Simulation summary

cesium hexafluoroiodate(V) (CsIF₆) (#148) was studied in r2SCAN shifted to the HSE06 gap + spin-orbit coupling, where its optical absorption edge at 1 μm⁻¹ (direct transitions only) equals 4.86 eV, its calculated offset of the absorption onset above the band gap equals 0.00 eV, its optical absorption edge at 10 μm⁻¹ (direct transitions only) equals 4.86 eV, its direct absorption coefficient at 589 nm equals 0.00 per μm and its ideal PCE at 0.5 μm absorber thickness (direct transitions only) equals 0.0 %.
Within r2SCAN+U, KMnGa₂(PO₄)₃·2H₂O (#15) is found to have a formation energy of -2.14 eV/atom.
Sr2PdZn2 (C2/m) was studied in DFT-r2SCAN, where its λ at the reflectance dip equals 600 nm and its reflectivity at the dip wavelength equals 58 %.
Within r2SCAN+rVV10, TaMn₂Se₆ (#12) is found to have a manganese site moment of 3.47 Bohr magnetons and a tantalum site moment of 0.19 Bohr magnetons.
Within DFT-r2SCAN, Ni₅Cr₃ (#65) is found to have a partial DOS of Cr 3d states at EF per eV and Cr atom of 0.96 and a partial DOS of Ni 3d states at EF per eV and Ni atom of 0.79.
ThBa₂S₄ (#55) was studied in r2SCAN+rVV10, where its cell volume per atom equals 30.4 Å³ per atom.
CmPd₃ (#221) was studied in DFT-r2SCAN, where its elastic constant C11 equals 192 GPa, its elastic constant C12 equals 106 GPa and its elastic constant C44 equals 65.3 GPa.
Within DFT-r2SCAN, Heusler Ru2MnGa (Fm-3m) is found to have a Ga 4p PDOS per atom integrated over occupied states of 2.3 and an occupied Ga 4p band centre relative to EF of -3.66 eV.
CoCaTeO₆ (#9) was studied in r2SCAN+U, where its shortest Co–O distance equals 1.83 Å, its shortest Te–O distance equals 1.91 Å and its shortest Ca–O distance equals 2.36 Å.
Within r2SCAN+U, K3Ni2PaO6 (C2/m) is found to have a shortest Ni–O distance of 2.16 Å, a shortest Pa–O distance of 2.19 Å and a shortest K–O distance of 2.63 Å.
InNaCl₂F₂ (#13) was studied in DFT-r2SCAN, where its E above hull equals 43 meV per atom, its cohesive energy equals 3.53 eV/atom and its calculated density equals 3.54 g/cc.
Within DFT-r2SCAN, YbLi₄N₂ (#141) is found to have a shortest Li–N distance of 1.87 Å and a shortest Yb–N distance of 2.41 Å.
Within DFT-r2SCAN, Zn₁₆CuSc₂ (#160) is found to have an elastic constant C11 of 177 GPa, an elastic constant C12 of 68.8 GPa, an elastic constant C13 of 56.2 GPa, an elastic constant C33 of 189 GPa, an elastic constant C44 of 53.3 GPa and an elastic constant C14 of -5.1 GPa.
Within DFT-r2SCAN, Al₄CoPr (#51) is found to have an elastic constant C11 of 168 GPa, an elastic constant C12 of 66.0 GPa, an elastic constant C13 of 45.0 GPa, an elastic constant C22 of 197 GPa, an elastic constant C23 of 55.1 GPa and an elastic constant C33 of 167 GPa.
Within r2SCAN+rVV10, C₁₄H₁₂BF₂NO₂ (#9) is found to have a cell volume per atom of 9.4 Å³ per atom.
Pt₄RhV (#36) was studied in DFT-r2SCAN, where its formation energy equals -0.38 eV/atom.
OsCa₃LiO₆ (#167) was studied in DFT-r2SCAN, where its Os 5d PDOS per atom integrated over occupied states equals 5.3, its occupied Os 5d band center relative to the valence band maximum equals -4.47 eV, its O 2p PDOS per atom integrated over occupied states equals 5.2 and its occupied O 2p band center relative to the valence band maximum equals -3.32 eV.
Within r2SCAN+rVV10, Sb-121 Mossbauer data on LuKCs₂Sb₂ (#72) is found to have a Sb Mössbauer isomer shift with respect to InSb of 1.24 mm/s, a nuclear quadrupole coupling constant of antimony of -2.59 mm/s, a main component Vzz of the EFG tensor at Sb of 5.92 ×10²¹ V/m² and a η of the EFG at Sb of 0.29.
Pt₅PdSb₂ (#55) was studied in DFT-r2SCAN, where its average Bader charge of Pd equals -0.14 e, its average Bader charge of Pt equals -0.36 e and its average Bader charge of Sb equals 0.98 e.
HfMnSr₂O₆ (#12) was studied in r2SCAN+U, where its mh* (∥ b) equals 1.7 m_e, its m*h,∥c equals 1.8 m_e and its mh* (⊥ bc plane) equals 4.2 m_e.
Within DFT-r2SCAN, rubidium tetratitanate (Rb₂Ti₄O₉) (#12) is found to have a shear elastic modulus of 37.0 GPa, an elastic modulus of 95.3 GPa, a Poisson's ratio σ of 0.29, a calculated density of 4.01 g/cc, a K of 66.0 GPa and a universal anisotropic index of 2.6.
Ca₆Br₅Cl₇ (#38) was studied in r2SCAN + spin-orbit coupling, where its r²SCAN bandgap including SOC equals 5.37 eV.
Bi₃Pd₅ (#63) was studied in DFT-r2SCAN, where its shortest Pd–Bi distance equals 2.80 Å and its Pd–Pd nearest-neighbor distance equals 2.89 Å.
RhNi₃Ca₂Sb₄ (#115) was studied in DFT-r2SCAN, where its resistivity–mean free path product along the worst axis equals 30.6 ×10⁻¹⁶ Ω m².